First-principles data

cubic Y2O3 [Ia-3], Al on Y's site next to Ca on Y's site, charge -1, on the Y site with 6 O at 2.25 to 2.33 Å by r²SCAN -> Bader charge of one O atom 3.7 Å from the defect center -1.43 e, Bader charge of one O atom 3.8 Å from the defect center -1.58 e, Bader charge of one O atom 4.0 Å from the defect center -1.47 e, Bader charge of one Y atom 4.0 Å from the defect center 2.19 e, Bader charge of one O atom 4.3 Å from the defect center -1.46 e, Bader charge of one Y atom 4.9 Å from the defect center 2.21 e
h-BN [P6_3/mmc, No. 194], O substituting for N complexed with Be substituting for B, at the measured lattice, charge 0, atom: O with 2 B at 1.44 Å and 1 Be at 1.58 Å, part of the defect by r²SCAN -> ground-state q_Bader(O) -1.65 e
hydroxylated β-Ga2O3(010), with 5.8 terminal OH and 5.8 bridging OH per nm², O atom (in HOZn; bonded to H and Zn, and to Ga of the surface; accepting an H bond from O) of the adsorbed product of the step O-ZnEt* + H2O → O-Zn(OH)* + C2H6 (earlier: ZnEt2 binds at O-H and loses Et as C2H6), coverage 0.73 per nm² by r²SCAN on r²SCAN+rVV10 geometries (remark: the product may have lower forms) -> ground-state partial charge on O from Bader analysis -1.27 e, Bader charge on O in the core-hole state, including the charge of the hole -0.80 e, core-hole-induced increase in the adsorbate's Bader electron count (overestimates CT) 0.29
monoclinic HfO2 [P2_1/c, No. 14], interstitial Cu complexed with Lu substituting for Hf, charge -2 by r²SCAN -> average Bader charge of 2 O atoms 1.7 Å from the defect center -1.30 e, Bader charge of one O atom 2.4 Å from the defect center -1.31 e, Bader charge of one O atom 2.6 Å from the defect center -1.37 e, Bader charge of one O atom 2.9 Å from the defect center -1.37 e, Bader charge of one O atom 3.0 Å from the defect center -1.37 e, Bader charge of one Hf atom 3.1 Å from the defect center 2.47 e
hydroxyl-covered wurtzite-type ZnO(0001) bearing 5.6 bridge-bonded OH groups per square nanometer, surface O atom (bonded to 2 H and Zn; donating 2 H bonds to O; 0.6 Å above the adsorbate-free surface's top heavy atom) beside reacted Si2Cl6 (split into Cl5Si2 (on O) and Cl (on Zn)), coverage 0.92 per nm² by r²SCAN on r²SCAN+rVV10 geometries (remark: the slab has an unscreened polarization field; other products may be lower) -> ground-state partial charge on O from Bader analysis -1.34 e, Bader charge on O in the core-hole state, including the charge of the hole -0.89 e
bare MgO (100) substrate, surface O atom (bonded to 5 Mg, and to B of the adsorbate; 0.3 Å above the adsorbate-free surface's top heavy atom) beside reacted B2H6 (rearranged), coverage 0.71 per nm² by r²SCAN on r²SCAN+rVV10 geometries (remark: other products may be lower) -> ground-state partial charge on O from Bader analysis -1.67 e, Bader charge on O in the core-hole state, including the charge of the hole -0.96 e
hexagonal La2O3 [P-3m1], Y on La's site next to interstitial H, charge -1, atom: O with 1 Y at 2.35 Å and 3 La at 2.35 to 2.39 Å, 2.4 Å from the defect by r²SCAN -> ground-state q_Bader(O) -1.38 e, defect-induced change in the Bader charge on oxygen -0.02 e
additional O atom in a-Ni60Nb40, in one cell, at the highest saddle of the easiest endless path, with nearby atoms Nb 1.96, Ni 1.97, Nb 2.01, Ni 2.09, Nb 2.19 Å away by r²SCAN (remark: a learned potential made the glass) -> atoms-in-molecules (AIM) net charge on the O atom -1.25 e, approximate partial atomic volume of oxygen 8.7 Å^3, maximum host-atom displacement d_max (found for niobium) 0.40 Å
pristine cobalt (0001) substrate, O atom (bonded to S, and to Co of the surface) of intact adsorbed MeSO3H, coverage 1.19 per nm² by r²SCAN on r²SCAN+rVV10 geometries (remark: at best metastable, as a reacted form is lower) -> ground-state partial charge on O from Bader analysis -1.35 e, Bader charge on O in the core-hole state, including the charge of the hole -0.79 e, core-hole-induced increase in the adsorbate's Bader electron count (overestimates CT) 0.30
α-cristobalite SiO2(101) with 4.9 Q³ silanols/nm², O atom (in C3H9O5Si; bonded to 2 O) of the adsorbed product of the step O-SiMe(OMe)2* + O3 → O-Si(OMe)2(OOOMe)* (earlier: SiMe(OMe)3 binds at O-H and loses OMe as MeOH), coverage 0.61 per nm² by r²SCAN on r²SCAN+rVV10 geometries (remark: the product may have lower forms) -> ground-state partial charge on O from Bader analysis -0.07 e
CaF2 [Fm-3m, No. 225], O substituting for F complexed with Na substituting for Ca, charge +2, atom: O with 3 F at 1.43 to 1.77 Å and 1 Na at 2.27 Å, part of the defect by r²SCAN (remark: HSE06 may give another structure) -> ground-state q_Bader(O) 0.22 e
hydroxylated α-Al2O3(0001) (15.3 bridging OH/nm²), surface O atom (bonded to 2 Al, and to Sb of the adsorbate; accepting an H bond from O; level with the adsorbate-free surface's top heavy atom) beside the adsorbed product of the step O-H* + Sb(OEt)3 → O-Sb(OEt)2* + EtOH, coverage 0.73 per nm² by r²SCAN on r²SCAN+rVV10 geometries (remark: the product may have lower forms; less sure, as electrons probably drifted into a level that the hole pulls down) -> Bader charge on O in the core-hole state, including the charge of the hole -0.87 e
amorphous Ta2O5 surface with OH at an areal density of 4.7 nm⁻², surface O atom (bonded to Ta, and to Al of the adsorbate; 1.2 Å below the adsorbate-free surface's top heavy atom) beside the adsorbed product of the step O-H* + O-AlEt2* → (O)2AlEt* + C2H6 (earlier: AlEt3 monomer binds at O-H and loses Et as C2H6), coverage 0.79 per nm² by r²SCAN on r²SCAN+rVV10 geometries (remark: one small patch, and a learned potential made the glass; the surface is metastable, as it has a lower form; the product may have lower forms) -> ground-state partial charge on O from Bader analysis -1.29 e, Bader charge on O in the core-hole state, including the charge of the hole -0.77 e
bare Cu(111), O atom (bonded to C, and to 3 Cu of the surface) of intact adsorbed OCH3, coverage 1.14 per nm² by r²SCAN on r²SCAN+rVV10 geometries -> ground-state partial charge on O from Bader analysis -1.14 e, Bader charge on O in the core-hole state, including the charge of the hole -0.74 e, core-hole-induced increase in the adsorbate's Bader electron count (overestimates CT) 0.47
pristine rutile TiO2(110), surface O atom (bonded to 2 Ti, and to In of the adsorbate; level with the adsorbate-free surface's top heavy atom; one of 2 alike) beside the adsorbed product of the step InMe3 → InMe2* + Me*, coverage 0.87 per nm² by r²SCAN on r²SCAN+rVV10 geometries (remark: the product may have lower forms) -> ground-state partial charge on O from Bader analysis -1.17 e, Bader charge on O in the core-hole state, including the charge of the hole -0.76 e
hydroxylated bixbyite In2O3(111) surface with 3.4 bridging OH groups per nm², O atom (in HOZn; bonded to H and Zn; accepting an H bond from O) of the adsorbed product of the step O-ZnEt* + H2O → O-Zn(OH)* + C2H6 (earlier: ZnEt2 binds at O-H and loses Et as C2H6), coverage 0.56 per nm² by r²SCAN on r²SCAN+rVV10 geometries (remark: the product may have lower forms) -> ground-state partial charge on O from Bader analysis -1.26 e, Bader charge on O in the core-hole state, including the charge of the hole -0.76 e, core-hole-induced increase in the adsorbate's Bader electron count (overestimates CT) 0.24
clean monoclinic ZrO2(001) surface, O atom (in CH3O; bonded to C, and to 2 Zr of the surface) of reacted MeOH (split into CH3O (on Zr) and H (on O)), coverage 0.93 per nm² by r²SCAN on r²SCAN+rVV10 geometries (remark: the surface is metastable, as it has a lower form; other products may be lower) -> ground-state partial charge on O from Bader analysis -1.25 e, Bader charge on O in the core-hole state, including the charge of the hole -0.75 e, core-hole-induced increase in the adsorbate's Bader electron count (overestimates CT) 0.30
HfZrO4 [Pc, No. 7], Ta substituting for Hf complexed with N substituting for O, polar orthorhombic phase, Hf and Zr in alternate (001) planes, charge -2, on the O site with 2 Hf at 2.13 to 2.25 Å and 2 Zr at 2.13 to 2.26 Å by r²SCAN -> average Bader charge of 2 O atoms 2.2 Å from the defect center -1.33 e, Bader charge of one Hf atom 2.6 Å from the defect center 2.59 e, Bader charge of one Zr atom 2.6 Å from the defect center 2.63 e, average Bader charge of 3 O atoms 2.7 Å from the defect center -1.31 e, Bader charge of one Zr atom 2.8 Å from the defect center 2.63 e, Bader charge of one O atom 3.0 Å from the defect center -1.31 e
pristine iridium (111) substrate, O atom (bonded to C and Ir; one of 3 alike) of intact adsorbed Ir(acac)3, coverage 0.63 per nm² by r²SCAN on r²SCAN+rVV10 geometries (remark: a charge-transfer final state, so the main line may lie higher) -> Bader charge on O in the core-hole state, including the charge of the hole -0.71 e, core-hole-induced increase in the adsorbate's Bader electron count (overestimates CT) 0.83
hydroxylated rutile SnO2(110), with 4.7 terminal OH and 4.7 bridging OH per nm², surface O atom (bonded to 2 Sn, and to Zn of the adsorbate; 0.7 Å below the adsorbate-free surface's top heavy atom) beside the adsorbed product of the step O-H* + ZnEt2 → O-ZnEt* + C2H6, coverage 0.78 per nm² by r²SCAN on r²SCAN+rVV10 geometries (remark: the product may have lower forms) -> ground-state partial charge on O from Bader analysis -1.27 e, Bader charge on O in the core-hole state, including the charge of the hole -0.79 e
α-quartz GeO2 [P3121], Y on Ge's site next to a vacancy of O, charge +1, atom: O with 1 Ge at 1.71 Å and 1 Y at 2.07 Å, 2.1 Å from the defect by r²SCAN -> ground-state q_Bader(O) -1.28 e, defect-induced change in the Bader charge on oxygen -0.02 e
amorphous SiO2 between TiN(001) electrodes with 1.7 more O per nm², O atom (bonded to 2 Si at 1.57 to 1.59 Å with an angle of 154°; 2.5 Å from the defect's centre; 3.4 Å into the amorphous SiO2 from the electrode's outer plane) at interstitial O (1.8 Å into the amorphous SiO2 from the electrode's outer plane) in a stack by r²SCAN (remark: one small model of the interface) -> Bader partial charge q of oxygen (ground state) -1.69 e, electron gain on the core-hole atom in bands within about 1 eV of the Fermi level 0.00
AlN(0001) slab with a mixed top termination of 75% Al–OH and 25% Al–H2O, O atom (in C2H3O2; bonded to C, and to Al of the surface) of reacted acetic acid (split into C2H3O2 (on Al) and H (on O)), coverage 1.00 per nm² by r²SCAN on r²SCAN+rVV10 geometries (remark: the slab has an unscreened polarization field; the surface is metastable, as it has a lower form; other products may be lower) -> ground-state partial charge on O from Bader analysis -1.40 e, Bader charge on O in the core-hole state, including the charge of the hole -0.80 e, core-hole-induced increase in the adsorbate's Bader electron count (overestimates CT) 0.15
0.25 ML O(hcp)/Ru(0001)-(2×2), surface O atom (bonded to Ru, and to W of the adsorbate; 1.0 Å above the adsorbate-free surface's top heavy atom) beside reacted WCl6 (split into Cl4W (on O and Ru) and 2 × Cl (on Ru)), coverage 0.99 per nm² by r²SCAN on r²SCAN+rVV10 geometries (remark: other products may be lower) -> ground-state partial charge on O from Bader analysis -0.86 e, Bader charge on O in the core-hole state, including the charge of the hole -0.62 e